Simulation summary

Ti2Co2Pd (space group P4/mbm) | hybrid DFT (HSE06) (remark: doubtful: it includes the strain energy of another functional's geometry) | formation enthalpy -0.2 eV per atom
C3 Ti3 V1 (space group Cmcm, No. 63), Ti<sub>i</sub><sup>×</sup>, 28-atom cell, from the pure elements | DFT (r2SCAN) | formation energy E<sub>f</sub> 2.5 eV
Hf1 Pt1 Se2 Te2 (space group Cm, No. 8), 2D slab, 2 layers | r²SCAN+D3(BJ) | calculated E<sub>gap</sub> 0.2 eV
C2 Ca1 Rh1 Ru1 (space group I-4m2, No. 119), (100) surface plane, 14.8 Å film | r²SCAN+SOC | work function Φ 4.7 eV
tetragonal AISe, Ga<sub>In</sub>, 1 in 10 | LAK (remark: doubtful: it includes the strain energy of another functional's geometry) | substitution energy 0.1 eV
Pd3 S1 (space group Cmcm, No. 63), Mo<sub>Pd</sub> (10-fold site), 1 in 24 | PET-OMAD-S (machine-learned potential) | substitution energy 0.4 eV
ZrCuSi (space group Pnma), Zn substituting for Cu, 1 in 8 | TASK | near-Fermi-level density of states (DOS, window half-width ≈ 0.4 eV) 0.363 states/eV per atom
BaP2O4H4 (space group Ccce), neutral Cu interstitial, 44-atom cell, from the pure elements | HSE06+D3(BJ) (remark: doubtful: it includes the strain energy of another functional's geometry) | formation energy E<sub>f</sub> 3.8 eV
S1 Zr2 (space group P-3m1, No. 164), (11-20) surface plane, 10.6 Å film | DFT (PBEsol) | near-Fermi-level density of states (DOS, window half-width ≈ 0.2 eV) 0.866 states/eV per atom
In2 Ni2 Sr1 (space group C2/m, No. 12), (001) surface plane, 9.6 Å film | hybrid DFT (HSE06) | calculated E<sub>gap</sub> 0.0 eV
Ni3 Sb1 Sn2 (space group Cmcm, No. 63), (110) surface plane, 11.8 Å film | PET-OMat-S (machine-learned potential) | surface energy 1.1 J m⁻²
Al2 Cu1 Ni2 (space group R3m, No. 160) | DFT-LDA | near-Fermi-level density of states (DOS, window half-width ≈ 0.4 eV) 0.559 states/eV per atom
B1 Nb4 Si1 (space group P4/mcc, No. 124), (101) surface plane, 7.6 Å film | DFT (r2SCAN) | near-Fermi-level density of states (DOS, window half-width ≈ 0.2 eV) 0.711 states/eV per atom
Co2 Te2 Y7 (space group Imm2, No. 44), Se<sub>Te</sub> (8-fold site), 1 in 6 | r²SCAN+rVV10+SOC (remark: doubtful: it includes the strain energy of another functional's geometry) | substitution energy -0.7 eV
In1 Ru1 Sc1 (space group P-62m, No. 189), (10-10) surface plane, 17.5 Å film | hybrid DFT (HSE06) | work function Φ 4.2 eV
inverse Heusler Fe<sub>2</sub>CoGe, Bi<sub>Co</sub>, 1 in 8 | DFT (r2SCAN) | substitution energy 4.3 eV
Sr3TaAl2O9 (space group P-3m1), Ca substituting for Sr (site 2 of 2), 1 in 9 | DFT (PBEsol) | substitution energy 0.2 eV
Lu1 Nb1 O8 Si2 (space group I-4, No. 82), Al<sub>Si</sub> (site 2 of 2), 1 in 8 | SevenNet-0 (machine-learned potential) | substitution energy 0.9 eV
S7 Ta2 Te1 W2 (space group P3m1, No. 156), Bi<sub>S</sub> (site 5 of 7), 1 in 21 | DFT-LDA | near-Fermi-level density of states (DOS, window half-width ≈ 0.4 eV) 0.327 states/eV per atom
L12 FePd3 (space group Pm-3m), Ag substituting for Pd, 1 in 24 | DFT (r2SCAN) | near-Fermi-level density of states (DOS, window half-width ≈ 0.4 eV) 0.741 states/eV per atom | spin polarisation near the Fermi level -47.34 % | total spin moment m<sub>s</sub> of the cell 35.01 μ_B | largest on-site spin moment 3.494 μ_B
zirconium pyrovanadate (ZrV<sub>2</sub>O<sub>7</sub>) (space group Pa-3, No. 205), Ga<sub>Zr</sub>, 1 in 4 | hybrid DFT (HSE06) (remark: doubtful: it includes the strain energy of another functional's geometry) | substitution energy 8.7 eV
Mn2 O6 Ti1 (space group P-31m, No. 162) | GAM (remark: not the ground state) | net magnetic moment μ 0.7 μ_B/atom
Co5 Fe3 Ni2 (space group Cm, No. 8) | BEEF-vdW | near-Fermi-level density of states (DOS, window half-width ≈ 0.4 eV) 1.081 states/eV per atom | spin polarisation near the Fermi level -52.01 % | largest on-site spin moment 2.461 μ_B
Pb1 Po2 Sn1 (space group R-3m, No. 166), (11-20) surface plane, 9.2 Å film | BEEF-vdW (remark: doubtful: it includes the strain energy of another functional's geometry) | surface energy 0.2 J m⁻²